We ran DFT (r2SCAN) on an Ag-for-Si substitution (Ag_{Si}) in TaSi2 in P6222 and found that its Bader charge on Ag is -0.54 e, its Ag magnetic moment is 0.0 Bohr magnetons, its trace of the relaxation volume tensor is 7.0 Å3, its minimum Ag-Si distance is 2.57 angstrom and its minimum Ag-Ta distance is 2.71 angstrom.